Simulation summary

DFT (LDA) gives Zn on the Cu site (Zn_Cu) (site 2 of 2) in triclinic BaSrCu [P1] (1 in 12) (remark: doubtful: a missing or small moment may come from starting with too little spin, or none) a net spin magnetisation per cell of 0.000 μ_B and a largest atomic spin magnetic moment of 0.000 μ_B. PET-OMat-S (machine-learned potential) gives monoclinic Ag₂InSe₂S [Cc] an incompressibility of 48 GPa. DFT-r2SCAN gives Ge on the Ni site (Ge_Ni) in ilmenite nickel titanium oxide [R3̄] (1 in 8) (remark: not the ground state) an energy of substitution of 1.4 eV. DFT-r2SCAN gives Ta substituting for Hf in Hf4SiP [P4/mcc] (1 in 16) a lattice parameter along the a axis of 6.411 Å, a c of 5.221 Å, a mean dopant–neighbour distance over the 15 closest atoms of 3.113 Å and a relative change in mean atomic volume of -0.971 %. DFT-r2SCAN gives triclinic CaHf₅Al₂N₂ [P1] (close pair) an electronic density of states near the Fermi level (within about 0.4 eV) of 0.496 states/eV per atom and a pair interaction energy E_int (negative values indicate attraction) of -0.089 eV. As measured, SiO2 (amorphous) has an ionisation energy of 9.4 eV. r2SCAN+rVV10 gives the (001) surface of α-cristobalite SiO2 [P41212] (5.3 Å film) an IP of 8.2 eV. DFT-r2SCAN predicts that a (100) slab of tetragonal TiRuAgAl [I4̄m2] (5.6 Å film) has an electronic density of states near the Fermi level (within about 0.2 eV) of 0.717 states/eV per atom. DFT-r2SCAN gives Bi on the Te site (Bi_Te) (site 1 of 2) in monoclinic ordered AgInSe₀.₅Te₁.₅ [C2] (1 in 12) a calculated energy separation between the highest filled and lowest empty states of 0.193 eV.